Calculated properties

DD-r²SCAN predicts that oxygen on the carbon site neighboring the silicon vacancy in 4H-SiC (on the hexagonal site of C and the quasi-cubic site of Si, net spin 1 μB at charge -1 and 0 μB at charge -2) has a charge-state transition level (-1/-2) referenced to the VBM of 2.51 eV and a charge-state transition level (-1/-2) under the CBM of 0.99 eV.
dielectric-dependent range-separated hybrid r²SCAN gives an adatom of Sn on free-standing monolayer h-BN (remark: such values missed their lab check) a charge-state transition level (+2/+1) referenced to the VBM of -0.16 eV, a (+2/+1) transition level referenced to vacuum of -8.01 eV, a charge-state transition level (+1/0) referenced to the VBM of 2.43 eV, a (+1/0) transition level referenced to vacuum of -5.42 eV, a charge-state transition level (0/-1) referenced to the VBM of 6.10 eV and a (0/-1) transition level referenced to vacuum of -1.75 eV.
G₀W₀@r²SCAN + r²SCAN relaxation energies predicts that fluorine on the nitrogen site in sinoite (Si2ON2) (remark: the host's gap may be too narrow; the carriers probably lie mostly on the host's atoms; not converged with the cell's size; not checked against measurements) has a charge-state transition level (+2/0) referenced to the VBM of 3.06 eV.
r²SCAN+rVV10 with HSE06 band edges predicts that an interstitial boron atom in wurtzite CdS [P6_3mc, no. 186] (remark: a lower state may be missing) has a charge-state transition level (+1/0) referenced to the VBM of 2.00 eV and a charge-state transition level (+1/0) under the CBM of 0.23 eV.
DD-RSH-CAM predicts that an interstitial titanium atom in ScAl7N8 [Cm, no. 8] (an ordered alloy) (remark: a lower state may be missing; less sure for a partly filled d or f shell; this method missed its lab check) has a charge-state transition level (+4/+3) referenced to the VBM of 1.54 eV, a charge-state transition level (+4/+3) under the CBM of 4.48 eV, a charge-state transition level (+3/+2) referenced to the VBM of 2.82 eV, a charge-state transition level (+3/+2) under the CBM of 3.20 eV, a charge-state transition level (+2/+1) referenced to the VBM of 4.49 eV and a charge-state transition level (+2/+1) under the CBM of 1.53 eV.
r2SCAN predicts that a single N-for-O substitution in an amorphous oxide with cation composition In:Ga:Zn = 1:1:2 (at an O site originally bonded to Ga at 1.80 Å, Ga at 1.88 Å, Zn at 1.96 Å) (remark: a learned potential made the glass; not checked against measurements, and a related check on crystals missed; one site in one model) has a charge-state transition level (+1/-1) referenced to the VBM of 0.50 eV.
r²SCAN with HSE06 band edges predicts that an interstitial copper atom in rutile MgF2 [P4_2/mnm, no. 136] (remark: a lower state may be missing; less sure for a partly filled d or f shell; a charge may not be stable; the host's gap may be too narrow) has a charge-state transition level (+1/0) referenced to the VBM of 7.71 eV, a charge-state transition level (+1/0) under the CBM of 1.76 eV, a charge-state transition level (0/-1) referenced to the VBM of 7.75 eV and a charge-state transition level (0/-1) under the CBM of 1.71 eV.
DD-r²SCAN gives the lanthanum vacancy in rhombohedral LaAlO3 [R-3c, no. 167] (in its lowest form at each charge) (remark: not checked against measurements) a charge-state transition level (-1/-2) referenced to the VBM of 1.11 eV.
HSE06 predicts that Au_Pd point defect in a free-standing Cairo-pentagonal PdS2 monolayer (remark: such values missed their lab check) has a charge-state transition level (+1/0) referenced to the VBM of 0.82 eV, a charge-state transition level (+1/0) under the CBM of 1.37 eV, a (+1/0) transition level referenced to vacuum of -5.38 eV, a charge-state transition level (0/-1) referenced to the VBM of 2.22 eV, a charge-state transition level (0/-1) under the CBM of -0.03 eV and a (0/-1) transition level referenced to vacuum of -3.99 eV.
HSE06 gives an interstitial carbon atom in low quartz (SiO2) (net spin 1 μB at charge +1 and 0 μB at charge 0) (remark: one charge is never the lowest (negative U); the same atoms are lower as another defect) a charge-state transition level (+1/0) referenced to the VBM of 2.55 eV and a charge-state transition level (+1/0) under the CBM of 5.27 eV.
r²SCAN+rVV10 predicts that adsorbed Cu atom (Cu_ad) on free-standing monolayer 1T-SnS2 (remark: depends on the cell's size; such values missed their lab check) has a charge-state transition level (0/-1) referenced to the VBM of 2.01 eV, a charge-state transition level (0/-1) under the CBM of -0.06 eV and a (0/-1) transition level referenced to vacuum of -5.10 eV.
G₀W₀@r²SCAN + r²SCAN relaxation energies gives antimony on the strontium site in Aurivillius-phase SrBi2Ta2O9 [Cmc2_1, no. 36] (remark: the host's gap is unsure; not converged with the cell's size; not checked against measurements) a charge-state transition level (+3/+1) referenced to the VBM of 1.32 eV.
G₀W₀@r²SCAN + r²SCAN+rVV10 relaxation energies gives Sb on Ge's site in cristobalite-like GeSe2 [I-42d] (remark: a charge may not be stable; not converged with the cell's size; not checked against measurements) a charge-state transition level (+1/0) referenced to the VBM of 1.21 eV and a charge-state transition level (0/-1) referenced to the VBM of 1.28 eV.
r²SCAN with HSE06 band edges gives substitutional iodine in diamond-cubic Ge [Fd-3m, no. 227] (remark: an unsure finite-size correction; a charge may not be stable; spin-orbit coupling matters here, and is left out; this method missed its lab check) a charge-state transition level (+2/+1) referenced to the VBM of 0.24 eV and a charge-state transition level (+2/+1) under the CBM of 0.52 eV.
HSE06 predicts that carbon on the nitrogen site neighboring phosphorus on the silicon site in β-Si3N4 [P6_3/m, no. 176] (in its lowest form at each charge) (remark: its two charges lie on unlike sites or axes; not checked against measurements) has a charge-state transition level (+1/0) referenced to the VBM of 1.01 eV, a rate of change with pressure of E_T − E_V for the (+1/0) level of -5 meV/GPa and a pressure coefficient of E_C − ε(+1/0) of 19 meV/GPa.
r²SCAN with HSE06 band edges gives gold on the zirconium site in ferroelectric orthorhombic ZrO2 (remark: spin-orbit coupling matters here, and is left out; less sure for a partly filled d or f shell; the host's gap may be too narrow) a charge-state transition level (-1/-2) referenced to the VBM of 2.99 eV, a charge-state transition level (-1/-2) under the CBM of 2.51 eV, a charge-state transition level (-2/-3) referenced to the VBM of 3.36 eV and a charge-state transition level (-2/-3) under the CBM of 2.14 eV.
r²SCAN with HSE06 band edges gives B on O's site in Dy2O3 [Ia-3] (remark: an unsure finite-size correction; a charge may not be stable; the host's gap may be too narrow; the carriers probably lie mostly on the host's atoms; 4f levels left out) a charge-state transition level (+5/+4) referenced to the VBM of 2.46 eV, a charge-state transition level (+5/+4) under the CBM of 2.99 eV, a charge-state transition level (+4/+3) referenced to the VBM of 2.61 eV and a charge-state transition level (+4/+3) under the CBM of 2.84 eV.
DD-RSH-CAM gives vanadium (V, which isn't a vacancy) on Be's site in wurtzite BeO [P63mc] (remark: less sure for a partly filled d or f shell; the host's gap may be too wide; this method missed its lab check) a charge-state transition level (0/-1) referenced to the VBM of 9.27 eV and a charge-state transition level (0/-1) under the CBM of 2.40 eV.
r²SCAN+rVV10 with HSE06 band edges predicts that gold on the tungsten site in 2H-WS2 (remark: spin-orbit coupling matters here, and is left out; less sure for a partly filled d or f shell; a charge may not be stable; a lower state may be missing) has a charge-state transition level (-1/-2) referenced to the VBM of 1.42 eV and a charge-state transition level (-1/-2) under the CBM of 0.17 eV.
r²SCAN with HSE06 band edges predicts that Ru on Al's site in InAl7N8 [Cm] (an ordered alloy, on the 4b site with 4 N neighbours at a mean 1.90 Å) (remark: less sure for a partly filled d or f shell; the host's gap may be too narrow) has a charge-state transition level (+2/+1) referenced to the VBM of 1.06 eV, a charge-state transition level (+2/+1) under the CBM of 3.47 eV, a charge-state transition level (+1/0) referenced to the VBM of 2.61 eV, a charge-state transition level (+1/0) under the CBM of 1.92 eV, a charge-state transition level (0/-1) referenced to the VBM of 3.38 eV and a charge-state transition level (0/-1) under the CBM of 1.15 eV.
HSE06 gives interstitial Cl in wurtzite AlN [P63mc] (remark: a lower state may be missing; not converged with the cell's size; the host's gap may be too narrow; this method missed its lab check) a charge-state transition level (+1/-1) referenced to the VBM of 3.08 eV and a charge-state transition level (+1/-1) under the CBM of 2.52 eV.
HSE06 predicts that intralayer interstitial Te in free-standing monolayer WTe2 (2H phase) (remark: the defect holds the carrier little better than the perfect sheet does; an unsure charge correction; such values missed their lab check) has a charge-state transition level (-1/-2) referenced to the VBM of 1.96 eV, a charge-state transition level (-1/-2) under the CBM of -0.43 eV and a (-1/-2) transition level referenced to vacuum of -3.04 eV.
HISS predicts that vanadium on the hafnium site in m-HfO2 (net spin 1 μB at charge 0 and 2 μB at charge -1) (remark: this method missed its lab check) has a charge-state transition level (0/-1) referenced to the VBM of 2.59 eV and a charge-state transition level (0/-1) under the CBM of 3.98 eV.
DD-RSH-CAM predicts that sodium on the aluminum site in zinc blende AlP [F-43m, no. 216] has a charge-state transition level (+1/0) referenced to the VBM of 0.33 eV, a charge-state transition level (+1/0) under the CBM of 2.16 eV, a charge-state transition level (0/-1) referenced to the VBM of 1.06 eV, a charge-state transition level (0/-1) under the CBM of 1.43 eV, a charge-state transition level (-1/-2) referenced to the VBM of 1.31 eV and a charge-state transition level (-1/-2) under the CBM of 1.18 eV.